DFT results

Calculations on an In atom (bonded to 5 O; to 6 O without the defect; 3.39 Å from the defect) at interstitial H (charge -1; as a hydroxyl; nearest metals Ga at 2.3 Å, Ga at 2.4 Å, Ga at 3.0 Å, Ga at 3.0 Å and Ga at 3.1 Å) in a-InGaZnO₄ (low density, 5.53 g/cc) with DFT-r2SCAN (remark: such values missed their lab check, which had only other elements; a learned potential made the glass; metals trap two of the electrons, and in HSE06 such forms are almost never as stable as charge +1; includes a lasting rearrangement of the glass) yield a nuclear quadrupole interaction constant C_Q(¹¹⁵In) of -111 MHz and a quadrupolar asymmetry parameter ηQ of 0.68.